Eu(BF4)Cl (Pmn21) was studied in r2SCAN, where its energy above hull equals 0.0 meV/atom, its cohesive energy equals 5.18 eV/atom and its density equals 4.55 g/cm³.